First-principles data

PET-OMat-S (machine-learned potential) run on orthorhombic Cu3NbS2Te2 [No. 35] finished: G_Hill = 17.42 GPa, VRH-averaged elastic modulus E = 48.00 GPa